compound & space group & case & method & mean atomic volume [Å^3/atom] \\
\hline
monoclinic NbNi$_{4}$Li$_{3}$O$_{8}$ & C2/m, No. 12 & antiferromagnetic order between adjacent (010) planes & PBE & 9.4 \\
orthorhombic CrMgCsF$_{6}$ & Imma, No. 74 & - & PBE+U & 15.9 \\